Computed values

## (11-20) hexagonal Au3Ag surface (P-6m2), 4.3 Å film
EAM (force field) results
surface energy: 1.13 J/m2